Simulation summary

* V16N17 (#187): r²SCAN bulk elastic modulus 352 GPa